ordered In0.5Ga0.5N in Pmn2_1, (100) surface plane, film 6.8 angstroms in thickness; DFT (PBE); ionization energy 5.50 eV
cotunnite (plumbous chloride) in Pnma, (010) surface plane, film 6.7 angstroms in thickness; r2SCAN meta-GGA; ionization energy 7.59 eV
ordered InSe0.5S0.5, two-dimensional crystal; HSE06@PBE (remark: doubtful); ionization energy 6.65 eV
ordered Ga0.5Sc0.5N in R3m, (11-20) surface plane, film 9.9 angstroms in thickness; DFT (PBEsol); ionization energy 4.26 eV
sellaite (magnesium difluoride), (001) surface plane, film 7.6 angstroms in thickness; r2SCAN meta-GGA; ionization energy 8.21 eV
In2GaAs3 in P3m1, (11-20) surface, 8.5 Å film; r2SCAN meta-GGA; ionization energy 5.18 eV
rock-salt CaSe in Fm-3m, (001) surface, 8.8 Å film; DFT (PBEsol); ionization energy 4.77 eV
HfSnO4 in Cmmm, (100) surface plane, film 6.8 angstroms in thickness; PW91; ionization energy 7.66 eV